zirconium (space group P6₃/mmc), cleavage fracture on (0001) planes, cut between atomic planes 2.58 Å apart by r2SCAN (remark: r2SCAN probably overstates the clean faces' magnetism) -> unrelaxed E_sep (opening δ = 0.15 Å) 0.046 J/m², unrelaxed E_sep (opening δ = 0.3 Å) 0.175 J/m², unrelaxed E_sep (opening δ = 0.45 Å) 0.365 J/m², unrelaxed E_sep (opening δ = 0.6 Å) 0.597 J/m², unrelaxed E_sep (opening δ = 0.8 Å) 0.945 J/m², unrelaxed E_sep (opening δ = 0.95 Å) 1.220 J/m²
amorphous In-Ga-Zn oxide (In:Ga:Zn = 1:2:1), O atom (bonded to 1 In, 1 Ga and 1 Zn at 1.84 to 2.07 Å), defect-free, quenched sample 7 by HSE06 on r²SCAN geometries (remark: such values missed their lab check; a learned potential made the glass) -> nuclear quadrupole coupling constant C_Q of ¹⁷O -4.01 MHz
AlHCl₂ adsorbed on Al-terminated D023-ZrAl₃(110) by rev-vdW-DF2 (remark: this method missed its lab check) -> E_ads (negative if bound) -2.16 eV, formation energy E_f with respect to solid aluminum and gaseous HCl and H₂ -3.83 eV
amorphous In-Ga mixed oxide with a molar In-to-Ga ratio of 2:1, In atom (neighbours O at 2.14, 2.17, 2.19, 2.23, 2.30 and 2.34 Å; nearest metal In at 3.10 Å; 2.68 Å from the defect) at interstitial H (charge +1; as a hydroxyl; nearest metals In at 2.4 Å, In at 2.4 Å, In at 2.7 Å, Ga at 2.7 Å and Ga at 2.9 Å) by LAK on r²SCAN geometries (remark: such values missed their lab check, which had only other elements; a learned potential made the glass) -> ¹¹⁵In nuclear quadrupole coupling constant (C_Q) 53 MHz, quadrupolar asymmetry parameter ηQ 0.46